- interstitial O near the interface of SiO2 on Si(111), 2.9 Å into the amorphous SiO2 from interface 1, bonded to 1 O + 1 Si at charge 0, bonded to 2 Si at charge -2: TASK (remark: one site in one model; shallow levels aren't counted; includes a wider rearrangement of the stack) defect charge stable across the Si bandgap -2 e
- interstitial O near the interfaces of the Hf0.5Zr0.5O2/SiO2/Si(001) structure, interface 1: SiO2/top Si(001) face, depth into amorphous SiO2: 0.9 Å, bonded neighbors: 2 Si (charge +1), 2 Si (charge -2): HSE06 hybrid DFT (remark: one site in one model; shallow levels aren't counted; the defect moves or rebonds away from this site; its depth differs with its charge) defect charge stable across the Si bandgap -2 e
- O vacancy near the interface of HfO2/SiO2 on Si(001) (model 2), interface 3 (2nd SiO2/HfO2) + 2.0 Å into a-HfO2, site with 3 bonded Hf: TASK (remark: one site in one model; shallow levels aren't counted; the defect moves or rebonds away from this site; a lower structure may be missing) defect charge stable across the Si bandgap 2 e
- Si dangling bond backed by N_2O, with added Br, in the interface region of Si4O5N2 on a Si(001) substrate, a-Si4O5N2 side of interface 1, d = 1.9 Å: r2SCAN meta-GGA (remark: one site in one model; shallow levels aren't counted; a lower structure may be missing) defect charge stable across the Si bandgap 0.00 e